[transition-state theory on optB88-vdW//r2SCAN+rVV10] clean (111) facet of Cu, reaction HfCp(NMe2)3 → C11H22HfN3* + H* (by C-H scission; HfCp(NMe2)3 = (cyclopentadienyl)tris(dimethylamido)hafnium) at a full inhibitor layer of trichloro(propyl)silane (bound by Si(nPr)Cl3 → SiC3H7Cl2* + Cl*; 2.0 per nm²), 1.48 nm² supercell, gas pressure 10 Pa (remark: not checked against measurements; the inhibitors move aside, over an unknown barrier; with estimated vibrations): Arrhenius activation energy referenced to the adsorbed state at 250 °C = 0.59 eV, log10 of the surface reaction rate constant relative to the adsorbed state, k in s⁻¹, T = 250 °C = 7.0, log10 of the reactive sticking probability at 250 °C = -3.0
[transition-state theory on rev-vdW-DF2//r2SCAN+rVV10] clean (0001) facet of Ru, reaction C2H5O* + H2 → EtOH + H* at a full inhibitor layer of ethanol (bound by EtOH → C2H5O* + ½ H2; 5.7 per nm²), 1.57 nm² supercell, gas pressure 10 Pa (remark: r2SCAN+rVV10 missed its lab check on layers' densities and losses; a barrierless path may exist; a higher saddle may lie on the way; includes a rearrangement of the surface; the adsorbed molecule has a nearly broken bond): Arrhenius activation energy referenced to the adsorbed state at 250 °C = 0.15 eV, log10 of the surface reaction rate constant relative to the adsorbed state, k in s⁻¹, T = 250 °C = 11.0
[transition-state theory on r2SCAN+rVV10] bare Co(0001), reaction Ru(dmbd)(CO)3 → C9H9O3Ru* + H* (by C-H scission; Ru(dmbd)(CO)3 = tricarbonyl(2,3-dimethylbutadiene)ruthenium), 0.84 nm² cell, gas at 10 Pa (remark: this method missed its lab check on sticking probabilities; crowded by its periodic images; with estimated vibrations): Arrhenius activation energy referenced to the adsorbed state at 250 °C = 0.53 eV, log10 of the pre-exponential factor for the reaction from the adsorbed state in s⁻¹ at 250 °C = 13.3, log10 of the surface reaction rate constant relative to the adsorbed state, k in s⁻¹, T = 250 °C = 8.2, common logarithm of the rate coefficient for the reverse process (per second) at 250 °C = 6.2, log10 of the reactive sticking probability at 250 °C = 0.0
[transition-state theory on optB88-vdW//r2SCAN+rVV10] clean (110) facet of W, reaction HfCp(NMe2)3 → C11H22HfN3* + H* (by C-H scission; HfCp(NMe2)3 = (cyclopentadienyl)tris(dimethylamido)hafnium) at a full inhibitor layer of 2,2,6,6-tetramethyl-3,5-heptanedione (enol) (bound by Hthd → C11H19O2* + ½ H2; 1.3 per nm²), 1.48 nm² supercell, gas pressure 10 Pa (remark: not checked against measurements; with estimated vibrations): Arrhenius activation energy referenced to the adsorbed state at 250 °C = 0.91 eV, log10 of the surface reaction rate constant relative to the adsorbed state, k in s⁻¹, T = 250 °C = -0.5, log10 of the reactive sticking probability at 250 °C = -11.8
[transition-state theory on rev-vdW-DF2//r2SCAN+rVV10] bare TiN(100), reaction Ru(dmbd)(CO)3 → Ru(dmbd)(CO)2* + CO* (Ru(dmbd)(CO)3 = tricarbonyl(2,3-dimethylbutadiene)ruthenium) at a full inhibitor layer of trimethoxy(propyl)silane (bound by Si(nPr)(OMe)3 → SiC5H13O2* + CH3O*; 1.7 per nm²), 1.78 nm² cell, gas at 10 Pa (remark: not checked against measurements; an unconfirmed saddle; its electronic state is in doubt; with estimated vibrations): Arrhenius activation energy referenced to the adsorbed state at 250 °C = 1.57 eV, log10 of the surface reaction rate constant relative to the adsorbed state, k in s⁻¹, T = 250 °C = -3.4, log10 of the site-normalized forward reaction rate in s⁻¹ at 250 °C, treating the reaction as irreversible = -14.0
[transition-state theory on r2SCAN+rVV10] amorphous SiO2 with 4.1 OH per nm², reaction O-H* + Ru(EtCp)2 → O-Ru(EtCp)* + EtCpH (Ru(EtCp)2 = bis(ethylcyclopentadienyl)ruthenium) at a full inhibitor layer of trimethoxy(phenyl)silane (bound by SiPh(OMe)3 + H* → SiC8H11O2* + CH4O; 2.1 per nm²), less one molecule per cell,, 1.45 nm² cell, gas at 10 Pa (remark: not checked against measurements; one patch of a glass that a learned potential made; the reference layer relaxed to a lower form; the slab has a lower form; with estimated vibrations): Arrhenius activation energy referenced to the adsorbed state at 250 °C = 1.88 eV, log10 of the pre-exponential factor for the reaction from the adsorbed state in s⁻¹ at 250 °C = 12.9, log10 of the surface reaction rate constant relative to the adsorbed state, k in s⁻¹, T = 250 °C = -5.3, common logarithm of the rate coefficient for the reverse process (per second) at 250 °C = 6.5, −kB d ln k_des/d(1/T) of the gaseous product at 250 °C = 1.70 eV, log₁₀ of the Arrhenius prefactor for desorption of the gaseous reaction product, in s⁻¹, at 250 °C = 15.9
[transition-state theory on HSE06-D3(BJ)//r2SCAN+rVV10] Si(110) at 1 ML H coverage (one H on every top-layer Si), reaction Si-H* + SiHCl3 → Si-Cl* + SiH2Cl2, 1.25 nm² supercell, gas pressure 10 Pa (remark: r2SCAN+rVV10 missed its lab check on sticking probabilities): Arrhenius activation energy referenced to the adsorbed state at 250 °C = 1.86 eV, log10 of the surface reaction rate constant relative to the adsorbed state, k in s⁻¹, T = 250 °C = -6.1, common logarithm of the rate coefficient for the reverse process (per second) at 250 °C = -6.8, log10 of the reactive sticking probability at 250 °C = -19.1
[transition-state theory on r2SCAN+rVV10] w-CoO(0001) with a bridging OH density of 5.7 × 10¹⁴ cm⁻² (Co native oxide model), reaction [C2H3O2]* + MoCl5 → Cl* + [C2H3O2]MoCl4* at a full inhibitor layer of acetic acid (bound by AcOH + OH* → C2H3O2* + H2O; 5.7 per nm²), 1.40 nm² supercell, gas pressure 10 Pa (remark: not checked against measurements; from a constrained structure, not a true saddle; its electronic state is in doubt; the adsorbed precursor is ionized, so this holds only at about one per cell; with estimated vibrations): Arrhenius activation energy referenced to the adsorbed state at 400 °C = 0.31 eV, log10 of the pre-exponential factor for the reaction from the adsorbed state in s⁻¹ at 400 °C = 12.2, log10 of the surface reaction rate constant relative to the adsorbed state, k in s⁻¹, T = 400 °C = 9.9, log10 of the site-normalized forward reaction rate in s⁻¹ at 400 °C, treating the reaction as irreversible = 3.4